Calculated properties

* glassy La–Al–Hf–Sc–O (16.8 at.% La, 9.6 at.% Al, 8.8 at.% Hf, 3.1 at.% Sc and 61.8 at.% O): r²SCAN with HSE06's shift (remark: a learned potential made the glass) computed Tauc-plot optical bandgap 5.62 eV, n at 633 nm 1.973
* non-crystalline Fe50Co13Zr12B25: r2SCAN (remark: a learned potential made the glass) density ρ 7.246 g/cm^3, mean coordination number (MCN) 11.8, average nearest-neighbor bond length 2.513 Å, formation energy per atom (E_form) -0.0823 eV atom⁻¹
* glassy Si–Sr–O (27 at.% Si, 9.5 at.% Sr and 63.5 at.% O): r2SCAN (remark: a learned potential made the glass) static relative permittivity εr 6.60
* glassy Ge–Si–Te–O (24.3 at.% Ge, 6.3 at.% Si, 2.7 at.% Te and 66.7 at.% O): r²SCAN+rVV10 (remark: a learned potential made the glass) density ρ 3.577 g/cm^3, elastic modulus (E) 46.8 GPa, mean coordination of the cations 4.02, average nearest-neighbor bond length 1.741 Å, formation energy per atom (E_form) -1.90 eV atom⁻¹
* glassy Hf–Mg–La–O (28.1 at.% Hf, 5.7 at.% Mg, 1.8 at.% La and 64.5 at.% O): r²SCAN with HSE06's shift (remark: a learned potential made the glass) computed Tauc-plot optical bandgap 5.55 eV, n at 633 nm 2.041
* amorphous Hf84Si8Ta8 oxide: r2SCAN (remark: a learned potential made the glass) static relative permittivity εr 18.6
* amorphous Al66Si17Ti17 oxide: r²SCAN with HSE06's shift (remark: a learned potential made the glass) computed Tauc-plot optical bandgap 4.52 eV, n at 633 nm 1.766
* glassy Zr–La–Ti–O (18.8 at.% Zr, 9.4 at.% La, 6.6 at.% Ti and 65.1 at.% O): r²SCAN with HSE06's shift (remark: a learned potential made the glass) computed Tauc-plot optical bandgap 4.60 eV, n at 633 nm 2.160
* melt-quenched amorphous W3Zr2: r2SCAN (remark: a learned potential made the glass) density ρ 12.79 g/cm^3, mean coordination number (MCN) 12.7, average nearest-neighbor bond length 3.018 Å, formation energy per atom (E_form) 0.264 eV atom⁻¹
* glassy Al–Zn–B–O (16.9 at.% Al, 16.5 at.% Zn, 10 at.% B and 56.7 at.% O): r²SCAN+rVV10 (remark: a learned potential made the glass) density ρ 3.688 g/cm^3, elastic modulus (E) 93.3 GPa, mean coordination of the cations 4.09, average nearest-neighbor bond length 1.801 Å, formation energy per atom (E_form) -2.50 eV atom⁻¹
* glassy Si–Zn–B–Al–O (19.8 at.% Si, 6.7 at.% Zn, 6 at.% B, 4.9 at.% Al and 62.6 at.% O): r2SCAN (remark: a learned potential made the glass) static relative permittivity εr 5.11
* glassy GeAsSe (atomic ratio Ge:As:Se = 29:25:46): r²SCAN with HSE06's shift (remark: a learned potential made the glass) n at 1550 nm 2.995